Calculated properties

Within GGA-PBEsol, Zn/Ti co-substituted wurtzite AlN with cation-site fractions of 8.33% Zn and 8.33% Ti (Al40Zn4Ti4N48 SQS (one configuration), (0001) film strained biaxially by -2%, homogeneous +P to -P or reverse switching through the layered hexagonal structure) (remark: not checked against measurements) is found to have an energy barrier to polarisation reversal, ΔEb of 470.7 meV per formula unit, a total energy change on polarization reversal with the dopant configuration frozen of 3.8 meV per formula unit and a Ps along c (ΔP/2) of 140.0 μC/cm². Ca/Hf co-substituted wurtzite Al0.75Sc0.25N with cation-site fractions of 4.17% Ca and 4.17% Hf (unstressed, one Al32Sc12Hf2Ca2N48 SQS, +P to −P along the lowest unconstrained path located, 48 f.u. switched) was studied in HSE06 on r2SCAN+rVV10 geometries (remark: not checked against measurements), where its energy barrier to polarisation reversal, ΔEb equals 62.8 meV per formula unit. Within GGA-PBEsol, HfO2:Sc (Pca2₁, 6.25% cation-site substitution, 1.56% of O sites vacant for charge balance) ((001) thin film, -1% epitaxial strain, one Hf30Sc2O63 SQS supercell, lowest unconstrained path found for ferroelectric switching of 32 f.u.) (remark: not checked against measurements; the path passes a structure below both polar states) is found to have an energy barrier to polarisation reversal, ΔEb of 29.1 meV per formula unit. polar orthorhombic (Pca21) ZrO2 ((011) film at -2% in-plane biaxial strain, single-domain switching, cross-plane oxygen motion through Pbcm) was studied in r2SCAN+rVV10 (remark: not checked against measurements), where its energy barrier to polarisation reversal, ΔEb equals 122.7 meV per formula unit, its Ps along c (ΔP/2) equals 64.6 μC/cm² and its spontaneous polarisation normal to the film surface, Ps,⊥ equals 46.5 μC/cm². Within LDA, Ca/Si co-substituted wurtzite GaN with cation-site fractions of 8.33% Ca and 8.33% Si ((0001) thin film, +2% epitaxial strain, one Ga40Ca4Si4N48 SQS supercell, lowest unconstrained path found for ferroelectric switching of 48 f.u.) (remark: not checked against measurements) is found to have an energy barrier to polarisation reversal, ΔEb of 86.6 meV per formula unit. Hf0.75Zr0.25O2:Sc (Pca2₁, 12.5% cation-site substitution, 3.12% of O sites vacant for charge balance) (σ = 0, one Hf21Zr7Sc4O62 SQS supercell, coherent polarization reversal with polar/spacer layer exchange) was studied in GGA-PBEsol (remark: not checked against measurements), where its energy barrier to polarisation reversal, ΔEb equals 39.4 meV per formula unit, its total energy change on polarization reversal with the dopant configuration frozen equals 28.3 meV per formula unit and its Ps along c (ΔP/2) equals 41.5 μC/cm². Within GGA-PBEsol, Hf0.5Zr0.5O2:Sc (Pca2₁, 12.5% cation-site substitution, 3.12% of O sites vacant for charge balance) ((111) thin film, 0% epitaxial strain, one Hf14Zr14Sc4O62 SQS supercell, lowest unconstrained path found for ferroelectric switching of 32 f.u.) (remark: not checked against measurements) is found to have an energy barrier to polarisation reversal, ΔEb of 19.9 meV per formula unit. Within r²SCAN, Mg/Si co-substituted wurtzite AlN with cation-site fractions of 16.7% Mg and 16.7% Si (Al32Mg8Si8N48 SQS (one configuration), (0001) film strained biaxially by +2%, homogeneous +P to -P or reverse switching through the layered hexagonal structure) (remark: not checked against measurements) is found to have an energy barrier to polarisation reversal, ΔEb of 307.1 meV per formula unit, a total energy change on polarization reversal with the dopant configuration frozen of 1.2 meV per formula unit and a Ps along c (ΔP/2) of 125.1 μC/cm². polar orthorhombic (Pca21) ZrO2 with Sn on 6.25% of the cation sites ((001) film at -2% biaxial strain, one quasi-random Zr30Sn2O64 cell, uniform polarization reversal with the polar and spacer layers swapping roles) was studied in GGA-PBEsol (remark: not checked against measurements), where its energy barrier to polarisation reversal, ΔEb equals 42.5 meV per formula unit, its total energy change on polarization reversal with the dopant configuration frozen equals 0.0 meV per formula unit and its Ps along c (ΔP/2) equals 59.6 μC/cm². polar orthorhombic (Pca21) ZrO2 with Al on 6.25% of the cation sites and Ta on 6.25% of the cation sites ((001) film at 0% biaxial strain, one quasi-random Zr28Al2Ta2O64 cell, uniform polarization reversal with oxygen crossing the cation planes, through Pbcm) was studied in r2SCAN+rVV10 (remark: not checked against measurements), where its energy barrier to polarisation reversal, ΔEb equals 134.1 meV per formula unit, its total energy change on polarization reversal with the dopant configuration frozen equals 2.4 meV per formula unit and its Ps along c (ΔP/2) equals 75.0 μC/cm². Within GGA-PBEsol, polar orthorhombic (Pca21) Hf0.5Zr0.5O2 with Sr on 6.25% of the cation sites and compensating vacancies on 3.12% of the O sites ((001) film at 0% biaxial strain, one quasi-random Hf15Zr15Sr2O62 cell, uniform polarization reversal with oxygen crossing the cation planes, through Pbcm) (remark: not checked against measurements) is found to have an energy barrier to polarisation reversal, ΔEb of 133.7 meV per formula unit, a total energy change on polarization reversal with the dopant configuration frozen of 0.6 meV per formula unit and a Ps along c (ΔP/2) of 62.6 μC/cm². polar orthorhombic (Pca21) Hf0.5Zr0.5O2 with Y on 3.12% of the cation sites and H on 1.56% of the anion sites (stress-free, one quasi-random Zr16Hf15YO63H cell, uniform polarization reversal with the polar and spacer layers swapping roles) was studied in GGA-PBEsol (remark: not checked against measurements; another path to the same state is lower), where its energy barrier to polarisation reversal, ΔEb equals 99.6 meV per formula unit. Within r²SCAN, Be/Ge co-substituted wurtzite AlN with cation-site fractions of 16.7% Be and 16.7% Ge (unstressed, one Al32Be8Ge8N48 SQS, +P to −P along the lowest unconstrained path located, 48 f.u. switched) (remark: not checked against measurements) is found to have an energy barrier to polarisation reversal, ΔEb of 86.0 meV per formula unit. Within LDA, the polar Pca2₁ phase of ZrO2 with 12.5 cat.% Y and 6.25 cat.% W (unstressed, one Zr26Y4W2O64 SQS, +P to −P along the lowest unconstrained path located, 32 f.u. switched) (remark: not checked against measurements; the path passes a structure below both polar states) is found to have an energy barrier to polarisation reversal, ΔEb of 18.6 meV per formula unit. Pca2₁ HfO2 with 6.25% Ti on the cation sites (Hf30Ti2O64 SQS (one configuration), (111) film strained biaxially by -2%, collective polarization reversal with role reversal of polar and spacer layers) was studied in GGA-PBEsol (remark: not checked against measurements), where its energy barrier to polarisation reversal, ΔEb equals 59.6 meV per formula unit, its total energy change on polarization reversal with the dopant configuration frozen equals 0.0 meV per formula unit and its Ps along c (ΔP/2) equals 59.5 μC/cm². ZrO2:Mg (Pca2₁, 6.25% cation-site substitution, 3.12% of O sites vacant for charge balance) ((001) film with εxx = εyy = 0% in the film plane, one Zr30Mg2O62 SQS supercell, homogeneous reversal via space group Pbcm, O atoms traversing the cation planes) was studied in HSE06 on r2SCAN+rVV10 geometries (remark: not checked against measurements; the polar phase is strongly distorted; includes an atom's hop to another site), where its energy barrier to polarisation reversal, ΔEb equals 160.1 meV per formula unit. Within LDA, Hf0.25Zr0.75O2:Y (Pca2₁, 6.25% cation-site substitution, 1.56% of O sites vacant for charge balance) (σ = 0, one Zr23Hf7Y2O63 SQS supercell, coherent polarization reversal with polar/spacer layer exchange) (remark: not checked against measurements) is found to have an energy barrier to polarisation reversal, ΔEb of 34.1 meV per formula unit, a total energy change on polarization reversal with the dopant configuration frozen of 17.2 meV per formula unit and a Ps along c (ΔP/2) of 50.6 μC/cm². Y,H-codoped polar orthorhombic HfO2 (Pca2₁) with Y on 3.12% of cation sites and H on 1.56% of anion sites (unstressed, one Hf31YO63H SQS, +P to −P along the lowest unconstrained path located, 32 f.u. switched) was studied in GGA-PBEsol (remark: not checked against measurements), where its energy barrier to polarisation reversal, ΔEb equals 60.4 meV per formula unit. wz-BeO with a cation-site Zn concentration of 50% (σ = 0, Be24Zn24O48 SQS (one configuration), homogeneous P reversal, wurtzite → h-BN-like → inverted wurtzite) was studied in LDA (remark: not checked against measurements), where its energy barrier to polarisation reversal, ΔEb equals 262.2 meV per formula unit and its total energy change on polarization reversal with the dopant configuration frozen equals 6.9 meV per formula unit. the polar Pca2₁ phase of HfO2 with 6.25 cat.% La and 6.25 cat.% Ta ((001) film with εxx = εyy = 0% in the film plane, one Hf28La2Ta2O64 SQS supercell, homogeneous reversal via space group Pbcm, O atoms traversing the cation planes) was studied in LDA (remark: not checked against measurements), where its energy barrier to polarisation reversal, ΔEb equals 152.4 meV per formula unit, its total energy change on polarization reversal with the dopant configuration frozen equals 0.0 meV per formula unit and its Ps along c (ΔP/2) equals 68.4 μC/cm². Within r2SCAN+rVV10, Hf0.75Zr0.25O2:Ga (Pca2₁, 12.5% cation-site substitution, 3.12% of O sites vacant for charge balance) (unstressed, one Hf21Zr7Ga4O62 SQS, +P to −P along the lowest unconstrained path located, 32 f.u. switched) (remark: not checked against measurements) is found to have an energy barrier to polarisation reversal, ΔEb of 50.6 meV per formula unit. Within GGA-PBEsol, polar orthorhombic (Pca21) ZrO2 with N on 3.12% of the anion sites and compensating vacancies on 1.56% of the O sites ((001) film at -2% biaxial strain, Zr32O61N2 cell, uniform polarization reversal with the polar and spacer layers swapping roles) (remark: not checked against measurements) is found to have an energy barrier to polarisation reversal, ΔEb of 54.4 meV per formula unit, a total energy change on polarization reversal with the dopant configuration frozen of 40.5 meV per formula unit and a Ps along c (ΔP/2) of 57.2 μC/cm². Within GGA-PBEsol, La,H-codoped polar orthorhombic Hf0.5Zr0.5O2 (Pca2₁) with La on 6.25% of cation sites and H on 3.12% of anion sites (stress-free, one Hf15Zr15La2O62H2 SQS, homogeneous ferroelectric reversal, oxygen shifting across the cation planes via the Pbcm phase) (remark: not checked against measurements) is found to have an energy barrier to polarisation reversal, ΔEb of 141.7 meV per formula unit, a total energy change on polarization reversal with the dopant configuration frozen of 0.9 meV per formula unit and a Ps along c (ΔP/2) of 65.8 μC/cm². the polar Pca2₁ phase of HfO2 with 6.25 cat.% Si and 6.25 cat.% Sn (unstressed, one Hf28Si2Sn2O64 SQS, +P to −P along the lowest unconstrained path located, 32 f.u. switched) was studied in GGA-PBEsol (remark: not checked against measurements; the polar phase is strongly distorted; the path passes a structure below both polar states; the saddle is unconfirmed), where its energy barrier to polarisation reversal, ΔEb equals 15.5 meV per formula unit.